Formula; Symmetry; Case; Functional; Remark; Activation energy for Pd-vacancy-mediated diffusion at equilibrium under Pd-rich conditions, referenced to the most stable site [eV]; Equilibrium E_a for Pd-vacancy-assisted diffusion from the ground-state site, Si-rich [eV]
palladium silicide (Pd2Si); P-62m, no. 189; dissolved Pt, chemical potentials bounded by the elemental phases or spontaneous vacancy formation, competing compounds not considered; optB86b-vdW on r2SCAN geometries; the same calculation in r2SCAN missed its lab check; 2.63; 1.62